rev-vdW-DF2//r2SCAN+rVV10 gives the etch step *CoCl + *Cl → CoCl2(g) (the Co is an adatom, and takes Cl from the terrace) on Co(0001) + 4.8 Cl nm⁻² (terrace) (simulation cell with a 0.84 nm² cross-section parallel to the surface) (remark: not checked against measurements; a lower path may exist; the open-shell product is less sure; the saddle may be that of another motion) an overall barrier including desorption (largest rise from any state to a later one) of 3.13 eV. RPBE on rescaled rev-vdW-DF2 geometries gives outward diffusion of B at the Rh(100) surface (1.7 B atoms/nm², from its most stable site 2.15 to 4.3 Å deep to that up to 2.15 Å deep) (remark: not checked against measurements) an overall activation energy (no ZPE) of 1.81 eV. HSE06-D3(BJ)//r2SCAN+rVV10 predicts that the etch step *OH + *OH → *O + H2O(g) (H2O forming from OH and a neighbouring OH; once the site has reacted with 2 HF) on bare α-Al2O3(1-102) (1.22 nm² cell) (remark: not checked against measurements; a better way to the gas may need less; the initial surface may have a lower form) has an overall energy barrier (largest increase from any state to a subsequent one, including desorption) of 3.92 eV. rev-vdW-DF2 gives N diffusion into the Si-terminated (112) surface of tetragonal WSi2 (most weakly bound N adatom at a coverage of 9.7 atoms/nm² (8 per cell), the rest remaining adsorbed, from its most stable surface site to its most stable subsurface site within 2.15 Å of the surface) (remark: not checked against measurements; the layer reconstructs the surface, and other reconstructions may be lower; metastable, as a structure with one of the layer's atoms under the surface lies lower; the highest saddle may be that of a move along the surface) an overall activation energy (no ZPE) of 1.38 eV, a ZPE correction to Ea of -0.05 eV and a pre-exponential factor at 300 °C of 1.1e+13 s⁻¹. BEEF-vdW on rescaled rev-vdW-DF2 geometries gives subsurface F migration toward the (111) surface of Mo (F coverage 5.8 atoms/nm² (3 per cell), most weakly bound atom moving from its most stable subsurface site (depth ≤ 2.15 Å) to its most stable surface site, the rest staying adsorbed) (remark: not checked against measurements; a lower route may have been missed) an overall activation energy (no ZPE) of 0.21 eV. RPBE//r2SCAN+rVV10 gives the etch step (*O)2SiF2 + HF(g) + H2O(g) → (*O)SiF3 + *OH + H2O(g) (HF breaking the Si-O back bond, with H2O as the proton's relay; once the site has reacted with 2 HF) on α-quartz SiO2(0001), fully dehydroxylated, Si–O–Si bridged (computational cell spanning 1.44 nm² in the surface plane) (remark: r2SCAN+rVV10 missed its lab check on barriers; a better way to the gas may need less) an overall energy barrier (largest increase from any state to a subsequent one, including desorption) of 0.66 eV. rev-vdW-DF2//r2SCAN+rVV10 gives the etch step *RuCl + *Cl → RuCl2(g) (the Ru is an adatom, and takes Cl from the terrace) on RuAl(110) with 1.0 Cl per nm² on its terrace (1.00 nm² cell) (remark: not checked against measurements; a higher saddle may lie on the way; a lower path may exist; its electronic state is in doubt; r2SCAN+rVV10's magnetism here may be an artefact; the open-shell product is less sure) an overall barrier including desorption (largest rise from any state to a later one) of 5.15 eV. r2SCAN+rVV10 gives the ligand transfer F* + BCl3 → Cl* + BFCl2, which hands Cl to a top Ba atom (originally bonded to 7 F) on BaF2(111) (1.48 nm² cell) (remark: this method missed its lab check on barriers; a lower path may exist; a more strongly bound state lies off this path; the saddle may be that of another motion) an overall barrier including desorption (largest rise from any state to a later one) of 0.81 eV.